First-principles data

compound  symmetry  system  functional  calculated largest energy gap near the Fermi level [eV]  calculated ε(lowest unoccupied) − ε(highest occupied) [eV]  lab value
21R-SiC  R3m  Sn substituting for Si (site 1 of 7), 3.57% Sn  GW (G0W0 from r2SCAN)  2.501  2.501  undoped SiC (21R, R3m): band gap 2.86 eV (exciton energy gap, at 4.2 or 6 K)